Simulation summary

## Ca3YZn4 (space group P4/mmm, #123)
DFT (r2SCAN) results
states at the Fermi level: 0.60 per eV per atom

## Nd2Pd3Ge5 (space group Ibam)
DFT (r2SCAN) results
states at the Fermi level: 0.29 per eV per atom

## filled skutterudite BaFe4As12
DFT (r2SCAN) results
states at the Fermi level: 0.042 per eV per atom

## NaCuCrSe3 (space group P21/m, #11)
DFT (r2SCAN) results
states at the Fermi level: 0.28 per eV per atom

## Mg5CuAu4 (space group P4/mmm, #123)
DFT (r2SCAN) results
states at the Fermi level: 0.28 per eV per atom

## Th2Pd2In (space group P4/mbm, #127)
DFT (r2SCAN) results
states at the Fermi level: 0.70 per eV per atom

## EuIn2As2 (space group P63/mmc)
r²SCAN+rVV10 results
states at the Fermi level: 0.021 per eV per atom

## TbS2 (space group P4/nmm, #129)
DFT (r2SCAN) results
states at the Fermi level: 0.13 per eV per atom

## Y3Mg3Ir2Cu (space group P-62m, #189)
DFT (r2SCAN) results
states at the Fermi level: 0.62 per eV per atom

## TaRuSe4 (space group Pmn21, #31)
r²SCAN+rVV10 results
states at the Fermi level: 0.23 per eV per atom

## Co2FePdSe6 (space group R3, #146)
DFT (r2SCAN) results
states at the Fermi level: 0.55 per eV per atom

## D019 ZrNi3 (space group P63/mmc, #194)
DFT (r2SCAN) results
states at the Fermi level: 0.33 per eV per atom

## Ca3Pd2Ag3 (space group P-62m)
DFT (r2SCAN) results
states at the Fermi level: 0.37 per eV per atom

## MnFeRuGe (space group F-43m, #216)
DFT (r2SCAN) results
states at the Fermi level: 0.58 per eV per atom

## AgO (space group P42/mmc, #131)
DFT (r2SCAN) results
states at the Fermi level: 0.42 per eV per atom

## Zr2AlSi2 (space group C2/c, #15)
DFT (r2SCAN) results
states at the Fermi level: 0.42 per eV per atom